Simulation summary

rVV10 predicts that TiP₂O₆F₂ (#164) ((0001)-plane biaxial strain: -1.5%) has an energy relative to the unstrained cell of 4.428 meV/atom and a mean in-plane stress, positive in tension of -3.664 GPa.

PBEsol gives YScIn₂N₄ (yttrium scandium indium nitride) (#25) (ε_[001] = -1%, uniaxial) a volume of 12.6 Å³ per atom.

PBEsol predicts that MgSiO3 post-perovskite (Cmcm) (+2% uniaxial strain along [010], other dimensions held) has an energy relative to the unstrained cell of 4.026 meV/atom and a uniaxial stress, positive in tension of 7.781 GPa.

r2SCAN predicts that Li₂SnGeSe₃S (#8) ((100)-plane biaxial strain: -1.6%) has a longest distance from Ge to its first shell of neighbours of 2.376 Å and a strain normal to the (100) plane of 1.596 %.